B3LYP gives ordered Mg0.4375Hg0.5Cd0.0625O in C2/m a magnetic moment per atom of 0.0 μB/atom. r²SCAN+rVV10 predicts that Ge8VAs7Te20 in Cm (remark: the magnetic order is undecided) has a magnetic moment per atom of 0.1 μB/atom. r²SCAN+rVV10 predicts that Mn5GeSi2 in Cmcm has a magnetic moment per atom of 1.8 μB/atom. HSE06 predicts that Ba2ZrNb2O9 in P63/mmc has a magnetic moment per atom of 0.0 μB/atom. HSE06 predicts that Sr2GaN in Pnma has a magnetic moment per atom of 0.0 μB/atom. r²SCANh predicts that Bi8ScIn7O24 in P1 has a magnetic moment per atom of 0.0 μB/atom. r²SCAN+U+rVV10 gives Mn7Sb10O18I8 in P-1 (remark: the magnetic order is undecided) a magnetic moment per atom of 0.1 μB/atom. r2SCAN gives FeGa8(BF3)(BF4)7 in P1 (remark: the magnetic order is undecided) a magnetic moment per atom of 0.1 μB/atom. r2SCAN predicts that NiPd3Si4 in P21/m has a magnetic moment per atom of 0.0 μB/atom. rev-vdW-DF2 gives Sb4S3 in R-3m a magnetic moment per atom of 0.0 μB/atom. r²SCAN+U predicts that CoIn11Mo12O48 in Cm has a magnetic moment per atom of 0.1 μB/atom. r2SCAN predicts that LiHf2N3 in Cmcm has a magnetic moment per atom of 0.0 μB/atom.